compound; symmetry; case; functional; remark; result
sigma-5 (210)[001] symmetric tilt grain boundary in fcc Rh with B impurity; -; energetically preferred site, 0.81 nm² of boundary area per solute atom; DFT-r2SCAN; -; "shortest B–Rh interatomic distance involving the solute 2.05 Å; Bader partial charge of the B impurity atom 0.25 e; boron solute atomic volume from Voronoi analysis 10.0 Å³"
clean β2(2×4)-reconstructed In0.5Ga0.5As(001); -; reaction 2 As (top layer) → As2(g) + a dimer vacancy (desorption of a group V dimer) at the two atoms of one dimer (bare As and bare As), at a top dimer, A_cell = 2.75 nm²; HSE06-D3(BJ)//r²SCAN+rVV10; "not checked against measurements; for the first to leave a perfect terrace; one random arrangement of the alloy"; net reaction energy to the desorbed, separated products 3.68 eV
Pt(111) with a terrace O density of 8.4 per nm²; -; etch step *PtO + *O → PtO2(g) (the Pt is an adatom, and takes O from the terrace), 1.07 nm² slab cell; rev-vdW-DF2//r²SCAN+rVV10; not checked against measurements; "energy change of reaction through to fully separated products 0.31 eV; E_rxn to the adsorbed product state -1.24 eV; product desorption energy 1.55 eV"
IrSi growth on Si-terminated IrSi(011) (unit cell with b < a < c) by thermal ALD with IrCl3 dosed first and SiH2Cl2 second; -; doses: 10 Pa for 2 s then 100 Pa for 10 s, with 5 s purges; a mean-field microkinetic model on rev-vdW-DF2 (worse than guessing on published processes); "this model missed its lab check; growth from the precursor alone may be false; some by-products' volatility is assumed; saturation is unsure, as dense layers rebuild the surface; by-products leave only because the model's crowding weakens their binding; unlimited, CVD-like growth from an endless supply of gas, off the film's composition; growth may be false, as a reactant would probably just condense"; "net Ir growth per cycle at 200 °C 1.7 atoms/nm²; net Si growth per cycle at 200 °C -0.0061 atoms/nm²; net Ir growth per cycle at 300 °C 160 atoms/nm²; net Si growth per cycle at 300 °C 9.3 atoms/nm²; net Ir growth per cycle at 400 °C 4200 atoms/nm²; net Si growth per cycle at 400 °C 420 atoms/nm²"
gas-phase reaction Ti(OMe)4(NMe3) → Ti(OMe)4 + NMe3; -; -; a collision-limit estimate on PBE0-D3(BJ); "not checked against measurements; at the collision or kT/h limit"; "log10(k∞,max/s⁻¹) at 200 °C 13.0; log10(k∞,max/s⁻¹) at 300 °C 13.1"
TiSi(210) surface reaction SiBr2Cl2* → SiBr2Cl* + Cl* (Si-terminated slab, cell edges b < c < a); -; -; harmonic transition-state theory on RPBE//rev-vdW-DF2; only an estimate, as no saddle converged; "log10(k_rev/s⁻¹) at 300 °C, per site at unit coverages -4.9; log₁₀ of the surface reaction probability per collision from the gas phase at 300 °C -11.0"
wurtzite aluminum nitride; P63mc; Zn_i defect, in the lowest-energy configuration along its migration path; DFT-PBEsol; "a rival form or path lies close; not checked against measurements"; "lowest principal value of the force dipole tensor at defect charge q = 0 (positive when it dilates the crystal) 12.4 eV; P2 (q = 0), elastic dipole tensor eigenvalue with P1 ≤ P2 ≤ P3 (positive for expansion) 18.9 eV; P1 in the 0 charge state (elastic dipole principal values ordered P1 ≥ P2 ≥ P3, positive for dilatation of the crystal) 31.6 eV"
tetragonal (P4mm) PbTiO3(001) sandwiched between SrO-terminated SrRuO3(001) electrodes under short-circuit conditions; -; 21-cation-layer film, TiO2 termination, SrRuO3 (cubic perovskite) strained to the film lattice, abrupt monodomain model; RPBE on r²SCAN+rVV10 geometries; "the same calculation in HSE06 missed its lab check; sensitive to spin; carriers spilled into the film in r2SCAN+rVV10, so barriers and fields reflect a pinned band edge, not the interface"; "φBn at the interface where P points from the electrode into the film 1.30 eV; electron Schottky barrier height with polarization pointing toward the interface -0.22 eV; Schottky barrier for holes ΦBp (P away from the contact) 0.38 eV; Schottky barrier for holes ΦBp (P toward the contact) 1.90 eV"
wurtzite Al0.67Sc0.33N with Be on 2.08% of the cation sites and O on 2.08% of the anion sites; -; stress-free, one quasi-random Al31Sc16BeN47O cell, uniform polarization reversal through the layered hexagonal structure; r²SCAN+rVV10; -; "mean anion displacement between the two polarization states, relative to the cations 1.055 Å; Z* of an anion averaged over its travel -2.98 e"
model SiOCH: methylated a-SiO2, 2.8 Si-CH3 nm⁻², 1.4 OH nm⁻²; -; "reaction Ru(tmm)(CO)3 → Ru(tmm)(CO)2* + CO (Ru(tmm)(CO)3 = tricarbonyl(trimethylenemethane)ruthenium) at a full inhibitor layer of octylphosphonic acid (bound by OctPO3H2 + OH* → PC8H18O3* + H2O; 0.7 per nm²), lateral cell area 1.45 nm², under 10 Pa of gas"; transition-state theory on ωB97M-V//r²SCAN+rVV10; "not checked against measurements; a spectator ligand has slipped on or left its metal; from a constrained structure, not a true saddle; one patch of a glass that a learned potential made; the constraint may raise the top; the slab may have a lower form; the true top may be higher; with estimated vibrations"; lg(k/s⁻¹) for the reaction starting from the adsorbed state, 250 °C -7.6
a-InGaZnO4 at a low density of 5.53 g/cm³; -; "In atom (with a share of the trapped electrons; neighbours O at 2.12, 2.26, 2.29 and 2.48 Å; nearest metal In at 2.89 Å; 1.85 Å from the defect) at an O vacancy (charge 0; the missing O was bonded to 2 In and 1 Ga; nearest metals In at 1.9 Å, In at 2.0 Å, Ga at 2.9 Å, Zn at 3.9 Å and Zn at 4.0 Å)"; DFT-r2SCAN; "such values missed their lab check, which had only other elements; a learned potential made the glass; the sign means little, as η is near 1"; "C_Q(¹¹⁵In) 314 MHz; asymmetry parameter η of the electric field gradient tensor 0.92"
H3PO4-assisted hydrolysis of the Si–O bond in the SiO2 cluster model Si(OSiH3)3-OH in aqueous solution; -; 3 extra explicit H2O, [etchant] = 1 M, associative pathway; PBE0-D3(BJ)/SMD//B3LYP-D4; "this method missed its lab check; the change with temperature is unreliable"; "log10 of the per-bond transition state theory rate in s⁻¹ at 80 °C in 1 M etchant 0.2; log10 of the per-bond transition state theory rate in s⁻¹ at 160 °C in 1 M etchant 0.4"